Simulation summary

| Crystal | Case | Functional | Remark | Etch product desorption energy [eV] |
|---|---|---|---|---|
| β-ZrF4(100) with one added ZrF4 unit | reaction Zr(OiPr)3* + F* → ZrF(OiPr)3(g) at the added Zr atom (originally bonded to 6 F), 1.54 nm² cell | RPBE//r2SCAN+rVV10 | not checked against measurements | -0.35 |